| Compound | Space group | Case | Functional | Result |
|---|---|---|---|---|
| ScMnGe | P4/nmm | (001) surface, 13.4 Å film | HSE06 | density of states within about 0.2 eV of the Fermi level 0.292 states/eV per atom; spin polarisation near the Fermi level -65.17 %; largest spin moment on one atom 3.827 μB |
| orthorhombic ScPdAg | Cmcm | - | LDA | density of states within about 0.2 eV of the Fermi level 0.495 states/eV per atom |
| tetragonal Sc4NiCu3 | P4/mmm | - | HISS | density of states within about 0.2 eV of the Fermi level 0.566 states/eV per atom |
| (110)-oriented tetragonal CaZn2Al2 surface | P4/nmm | thickness t = 4.1 Å | r²SCAN | density of states within about 0.2 eV of the Fermi level 0.484 states/eV per atom |